DFT results

r2SCAN meta-GGA gives hexagonal BrC4Sc4Ta in P6_3/mmc a total magnetic moment per atom of 0.00 Bohr magnetons per atom.
r2SCAN+D4 gives orthorhombic AuBi2Pt2Te4 in Pbca a total magnetic moment per atom of 0.00 Bohr magnetons per atom.
r2SCAN meta-GGA gives α-Sm2S3 in Pnma (remark: 4f moments left out) a total magnetic moment per atom of 0.00 Bohr magnetons per atom.
HSE06 hybrid DFT predicts that orthorhombic ordered K1.2Li0.8O in P222_1 has a total magnetic moment per atom of 0.00 Bohr magnetons per atom.